DFT results

compound; space group; system; theory; result
VMo3; P4/mmm; -; DFT (r2SCAN); "ρ_calc 9.39 g/cm³; energy relative to the most stable decomposition products -49 meV/atom; cohesive energy per atom 5.49 eV/atom; electronic DOS g(EF) 0.50 per eV per atom"
YPdZn2; Pmmn; -; DFT (r2SCAN); "ρ_calc 7.30 g/cm³; energy relative to the most stable decomposition products 49 meV/atom; cohesive energy per atom 3.38 eV/atom; electronic DOS g(EF) 0.47 per eV per atom"
MgMn3Te4; Pmma; -; r²SCAN+rVV10; "ρ_calc 5.91 g/cm³; energy relative to the most stable decomposition products 13 meV/atom"
MgWPt8; P4/m; -; DFT-PBE; "ρ_calc 18.71 g/cm³; energy relative to the most stable decomposition products 70 meV/atom; cohesive energy per atom 5.72 eV/atom; electronic DOS g(EF) 1.00 per eV per atom"
CrB-type YGe; Cmcm; -; DFT-PBE; "ρ_calc 5.85 g/cm³; energy relative to the most stable decomposition products -40 meV/atom; cohesive energy per atom 4.86 eV/atom; electronic DOS g(EF) 0.49 per eV per atom"
Dy2SiPo; R-3m; -; DFT (r2SCAN); "ρ_calc 8.23 g/cm³; electronic DOS g(EF) 0.112 per eV per atom"
Ca(OH)2·H2O; Cmc21; -; r²SCAN+D3; "ρ_calc 2.09 g/cm³; energy relative to the most stable decomposition products 21 meV/atom"
WICl; P1; spin-paired calculation; r²SCAN+rVV10; "ρ_calc 6.97 g/cm³; cohesive energy per atom 4.28 eV/atom"